Q: What does r2SCAN molecular dynamics give for the recoil ejection of HfS from the surface of (001) face of monoclinic HfO2, reconstructed while bare and then modified by O-to-S exchange at 11.4 per nm² (outward normal kick, whole HfS moiety with shared ligands, anchored by 2 Hf-O, 4 Hf-S and 2 S-Hf bonds, Hf 1.36 Å below the highest atom, 1.06 nm² cell, 0 K) (remark: not checked against measurements)?
A: The outward kinetic energy left to the HfS once it has escaped (estimated after a recoil of 19.54 eV) is 0.40 eV and the outward kinetic energy left to the HfS once it has escaped (estimated after a recoil of 22.07 eV) is 3.86 eV.